{"formula": "gaseous HOCH2CH2OH", "case": "name: ethylene glycol", "xc": "G0W0@ωB97X-D3(BJ)//ωB97X-D3(BJ)", "negative of the energy of occupied level 7 relative to vacuum, counted from the highest, degenerate levels grouped [eV]": 16.4, "negative of the energy of occupied level 8 relative to vacuum, counted from the highest, degenerate levels grouped [eV]": 17.2, "negative of the energy of occupied level 9 relative to vacuum, counted from the highest, degenerate levels grouped [eV]": 18.4}
{"formula": "Si–Ge oxidation by H2O2(aq) in SiGe modeled as the SiH(OH)2-GeH3 cluster", "case": "extra explicit H2O: 3, etchant: 1 mol/L, path: alternative to lowest found, mechanism: multistep oxidation", "xc": "LC-ωPBE-D3(BJ)/SMD//B3LYP-D4", "remark": "this method missed its lab check; ωB97M-V's barriers for Ge and SiGe are far above those from measured etch rates", "activation free energy at 25 °C (largest rise from the reactants or any earlier minimum) [kJ/mol]": 122.0}
{"formula": "reactant complex of the gas-phase abstraction Ti(N(CH3)2)2Cl2 + CH3 → Ti(CH3NCH2)(N(CH3)2)Cl2 + CH4", "case": "doublet state", "xc": "PBE0-D3(BJ)//ωB97X-D3(BJ)", "remark": "not checked against measurements", "298 K enthalpy referenced to the isolated reactants [kJ/mol]": -6.3}
{"formula": "a 6-atom Sn cluster on Rh(111)", "case": "unreacted with the surface", "xc": "r2SCAN+rVV10", "remark": "this method missed its lab check; a larger cell may hold a lower, longer shape; the program warned about an electronic state; the slab's magnetism may be an artefact", "flat-lying to heaped or upright conversion energy [eV]": 1.91}